DFT results

BiAuS₂ [R-3m, no. 166] by HSE06 hybrid DFT → calculated E_g^dir 2.319 eV
TaTl₃S₄ [I-43m, no. 217] by HSE06 hybrid DFT → calculated E_g^dir 3.441 eV [experiment: optical gap = 2.6 eV (optical transmittance edge)]
ordered Al₀.₂₅Ga₀.₇₅P [P3m1, no. 156], +1.8% [0001]/[1-100] shear strain by DFT (PBEsol) → calculated E_g^dir 1.411 eV
AlSc₂N₃ [P-3m1, no. 164], under biaxial strain of -0.5% in the (0001) plane by HSEsol → calculated E_g^dir 2.958 eV, strain energy 1.010 meV atom⁻¹, mean in-plane stress σ_∥ (positive = tensile) -2.989 GPa
antifluorite Li₂O, +2.4% biaxial strain parallel to (110), zero out-of-plane strain by r2SCAN meta-GGA → calculated E_g^dir 5.786 eV
Ga₂InAsP₂ [I-4m2, no. 119] by PBE0-1/3 → calculated E_g^dir 2.719 eV
In₂SSe₂ [Cm, no. 8] by DD-RSH-CAM → calculated E_g^dir 1.535 eV
ZnCuAgGeTe₄ [I-4, no. 82] by HSE06 hybrid DFT (remark: doubtful) → calculated E_g^dir 0.420 eV
Ga4Te3Se3 [P1], at 2 GPa by r2SCAN meta-GGA → calculated E_g^dir 1.559 eV
Zr₄HfS₃Se₇ [P3m1, no. 156] by HSEsol → calculated E_g^dir 1.599 eV
β-Ga₂O₃, +3% biaxial strain parallel to (010), zero out-of-plane strain by HSE06 hybrid DFT → calculated E_g^dir 3.657 eV [experiment: unstrained Ga2O3 (β, C2/m): smallest direct gap = 4.9 eV (ARPES)]
PtTiS₄ [P-3m1, no. 164], same cell size and shape as TiPtSe₄ by HSE06+D3(BJ) → calculated E_g^dir 0.894 eV
BaHBrCl [Pm, no. 6], under biaxial strain of -1% in the (001) plane by sX-LDA → calculated E_g^dir 5.823 eV
C40 WSi₂ by HSE06 hybrid DFT → calculated E_g^dir 1.168 eV
2H delafossite AlAuO₂ by MS0 → calculated E_g^dir 1.597 eV
AuMgCsSe₂ [Cmme, no. 67], same cell size and shape as CsMgAuTe₂ by DD-PBE0 → calculated E_g^dir 3.584 eV
GaIn₂Sc₃N₆ [P3m1, no. 156] by HISS → calculated E_g^dir 3.021 eV, harmonic mean of the directional hole effective masses 0.690 m_e
Al₆GaP₄As₃ [R3m, no. 160] by rev-vdW-DF2 → calculated E_g^dir 1.563 eV
ZnLu₂BaSe₅ [I4/mcm, no. 140] by HSE06 hybrid DFT → calculated E_g^dir 1.427 eV
PtSe₂ [Fd-3m, no. 227] by r2SCAN0 → calculated E_g^dir 2.303 eV
RbTlCuAuI4 [C2], +1% uniaxial strain along [100] by r2SCAN+D3(BJ) → calculated E_g^dir 2.605 eV
KHS [P21/m] by HSE06 hybrid DFT → calculated E_g^dir 4.374 eV
Cd3Zn2STe4 [Cm], -2.4% biaxial strain in the (010) plane by HISS → calculated E_g^dir 2.124 eV, strain energy 9.725 meV atom⁻¹, mean in-plane stress σ_∥ (positive = tensile) -2.174 GPa
AgCuGa2O4 [P-6m2] by r2SCANh → calculated E_g^dir 2.569 eV